Computed values

RhSi (Pnma), Sn interstitial defect (Snᵢ) / RPBE on r2SCAN geometries (remark: not checked against measurements; it pushes an atom of Si off its site) / dissolution energy of Sn, referenced to bulk Sn: 3.23 eV
W2C (P-31m), Cl trapped at a vacancy of W, Cl next to 3 W and 5 C, host C displaced off the lattice sites, including the vacancy's formation, Cl taken from Cl2 gas, removed W referred to the pure element / RPBE on rescaled r2SCAN geometries (remark: not checked against measurements) / solution energy E_sol excluding zero-point energy: 3.40 eV / ZPE-corrected solution energy (ZPE from r2SCAN): 3.45 eV
RhAl (Pm3̄m), Nb on the Rh site (Nb(Rh)), rich limits set by the pure elements or spontaneous vacancies, ignoring other compounds / PBEsol on r2SCAN geometries (remark: not checked against measurements) / Nb impurity formation energy in the Rh-rich limit, referenced to bulk Nb: 2.92 eV / Nb impurity formation energy in the Al-rich limit, referenced to bulk Nb: 0.98 eV
CoSi2 (Fm-3m), H trapped at a vacancy of Si, H next to 1 Si and 2 Co, including the vacancy's formation, H taken from H2 gas, removed Si referred to the pure element / r2SCAN+rVV10 on rescaled r2SCAN geometries (remark: not checked against measurements) / solution energy E_sol excluding zero-point energy: 2.39 eV / ZPE-corrected solution energy (ZPE from r2SCAN): 2.42 eV
Ni interstitial in a-La₂Si₂O₇, charge +1, Fermi level at mid-gap, mean over cells' lowest sites / PBEsol on r2SCAN geometries (remark: not checked against measurements; a learned potential made the glass; the glass settled further in some cells) / E_sol (ref. bulk Ni): 1.30 eV / solution energy relative to an isolated Ni atom: -4.16 eV
Pd₂Si (P6̄2m), Ir on the Si site (Ir(Si)), the lowest of the inequivalent sites, rich limits set by the pure elements or spontaneous vacancies, ignoring other compounds / RPBE on r2SCAN geometries (remark: not checked against measurements) / Ir impurity formation energy in the Pd-rich limit, referenced to bulk Ir: 0.79 eV / Ir impurity formation energy in the Si-rich limit, referenced to bulk Ir: 2.77 eV
interstitial Sb atom in phosphosilicate glass with P/Si ratio 1/8, charge 0, mean over cells' lowest sites / HSE06 on r2SCAN geometries (remark: not checked against measurements; the glass is a bond-switching model) / solution energy relative to an isolated Sb atom: 0.37 eV
Ti₂N (P4₂/mnm), La on the Ti site (La(Ti)), rich limits set by the pure elements or spontaneous vacancies, ignoring other compounds / DFT-r2SCAN (remark: not checked against measurements) / La impurity formation energy in the Ti-rich limit, referenced to bulk La: 4.42 eV / La impurity formation energy in the N-rich limit, referenced to bulk La: 2.22 eV
MoP (P6̄m2), Re on the Mo site (Re(Mo)), rich limits set by the pure elements or spontaneous vacancies, ignoring other compounds / PBEsol on r2SCAN geometries (remark: not checked against measurements) / Re impurity formation energy in the Mo-rich limit, referenced to bulk Re: 0.88 eV / Re impurity formation energy in the P-rich limit, referenced to bulk Re: -0.64 eV
Rh interstitial in a-Hf₂Si₂O₅N₂, charge +2, Fermi level at mid-gap, mean over cells' lowest sites / PBEsol on r2SCAN geometries (remark: not checked against measurements; a learned potential made the glass) / E_sol (ref. bulk Rh): 3.08 eV / solution energy relative to an isolated Rh atom: -3.60 eV
TaSi2 (P6222), interstitial C, most stable site, C next to 2 Si and 1 Ta, C taken from diamond / PBEsol on rescaled r2SCAN geometries (remark: not checked against measurements) / solution energy E_sol excluding zero-point energy: 3.46 eV
Ta₂AlC (P6₃/mmc), K on the Ta site (K(Ta)) / PBEsol on r2SCAN geometries (remark: not checked against measurements) / heat of solution of potassium (references: bulk K and bulk Ta): 5.84 eV
HfN (Fm3̄m), V_N–Cl complex, Cl next to 6 Hf and 12 N, including the vacancy's formation, Cl taken from HCl with release of H2, removed N referred to the pure element / PBEsol on rescaled r2SCAN geometries (remark: not checked against measurements) / solution energy E_sol excluding zero-point energy: 6.07 eV / ZPE-corrected solution energy (ZPE from r2SCAN): 6.09 eV
NbSi₂ (P6₂22), O interstitial defect (Oᵢ), most stable site, O next to 2 Si, O taken from O2 gas / DFT-r2SCAN (remark: not checked against measurements) / solution energy E_sol excluding zero-point energy: -0.40 eV / solution energy E_sol including zero-point energy: -0.37 eV
OsAl (Pm3̄m), Cu on the Al site (Cu(Al)), rich limits set by the pure elements or spontaneous vacancies, ignoring other compounds / optB86b-vdW on r2SCAN geometries (remark: not checked against measurements) / Cu impurity formation energy in the Os-rich limit, referenced to bulk Cu: 1.28 eV / Cu impurity formation energy in the Al-rich limit, referenced to bulk Cu: 2.02 eV
Sb interstitial in a-ZrB₂, relaxed from the largest voids, mean over sites / RPBE on r2SCAN geometries (remark: not checked against measurements; a learned potential made the glass) / E_sol (ref. bulk Sb): 2.17 eV
interstitial Ti atom in fluorinated silicate glass (SiOF) containing 7% F, charge 0, mean over cells' lowest sites / DFT-r2SCAN (remark: not checked against measurements; the glass is a bond-switching model) / E_sol (ref. bulk Ti): 2.09 eV / solution energy relative to an isolated Ti atom: -2.55 eV
NbAl₃ (I4/mmm), In on the Al site (In(Al)), the lowest of the inequivalent sites / optB86b-vdW on r2SCAN geometries (remark: not checked against measurements) / heat of solution of indium (references: bulk In and bulk Al): 0.96 eV
interstitial Ir atom in borosilicate glass with a B:Si ratio of 4:15, charge 0, mean over cells' lowest sites / DD-PBE0 on r2SCAN geometries (remark: not checked against measurements; the glass is a bond-switching model) / solution energy relative to an isolated Ir atom: -1.23 eV
TiTaN2 (I41/amd), Sn on N's site, an ordered alloy / PBEsol on r2SCAN geometries (remark: not checked against measurements) / Sn impurity formation energy, referenced to bulk Sn and N₂: 10.95 eV
Mo₂N (I4₁/amd), Zr on the Mo site (Zr(Mo)) / RPBE on r2SCAN geometries (remark: not checked against measurements; the host's order may not be its lowest; the perfect host can distort, which makes this less sure; may not be converged with the cell's size) / heat of solution of zirconium (references: bulk Zr and bulk Mo): -1.92 eV
TaB2 (P6/mmm), interstitial F, most stable site, F next to 1 B, F taken from HF with release of H2 / DFT-r2SCAN (remark: not checked against measurements; the real crystal is probably full of vacancies, unlike this ideal one) / solution energy E_sol excluding zero-point energy: 6.09 eV / solution energy E_sol including zero-point energy: 6.06 eV
Nb4N3 (I4/mmm), interstitial Cl, most stable site, Cl next to 6 Nb and 12 N, Cl taken from Cl2 gas / r2SCAN+rVV10 on rescaled r2SCAN geometries (remark: not checked against measurements) / solution energy E_sol excluding zero-point energy: 2.34 eV / ZPE-corrected solution energy (ZPE from r2SCAN): 2.37 eV
TaN (P6̄2m), V_Ta–He complex, the lowest of the inequivalent Ta sites, He next to 6 N and 2 Ta, including the vacancy's formation, He taken from He gas, removed Ta referred to the pure element / PBEsol on rescaled r2SCAN geometries (remark: not checked against measurements) / solution energy E_sol excluding zero-point energy: 4.17 eV / ZPE-corrected solution energy (ZPE from r2SCAN): 4.27 eV